Calculations on AgNi2Pd9 (P4/mmm) with r²SCAN yield a site moments (Ni) of 1.20 μB.
Calculations on Cu4NiPt7 (P-3m1) with r²SCAN yield a site moments (Ni) of 1.09 μB.
With r2SCAN+U, we obtain for CrF4In2 (I4/mmm) a site moments (Cr) of 3.01 μB.
With r²SCAN, we obtain for Cu2Pt3Rh (P4/mmm) a site moments (Rh) of 0.96 μB and a site moments (Cu) of 0.06 μB.